Computed values

- interstitial O2 in amorphous In-Ga-O (In:Ga = 3:1): DFT (r2SCAN) (remark: a learned potential made the glass; not checked against measurements, and a related check on crystals missed) standard deviation among sites neighboring voids of the 0/-2 charge-state transition level 0.20 eV, standard deviation among sites neighboring voids of the 0/-1 charge-state transition level 0.27 eV, standard deviation among sites neighboring voids of the -1/-2 charge-state transition level 0.19 eV
- interstitial O2 in amorphous Ga-Zn-O (Ga:Zn = 1:2): DFT (r2SCAN) (remark: a learned potential made the glass; not checked against measurements, and a related check on crystals missed) standard deviation among sites neighboring voids of the 0/-2 charge-state transition level 0.10 eV, standard deviation among sites neighboring voids of the 0/-1 charge-state transition level 0.19 eV, standard deviation among sites neighboring voids of the -1/-2 charge-state transition level 0.10 eV
- interstitial O2 in amorphous In-Zn-O (In:Zn = 1:1): DD-PBE0 (remark: a learned potential made the glass; not checked against measurements, and a related check on crystals missed) standard deviation among sites neighboring voids of the 0/-2 charge-state transition level 0.20 eV, standard deviation among sites neighboring voids of the 0/-1 charge-state transition level 0.30 eV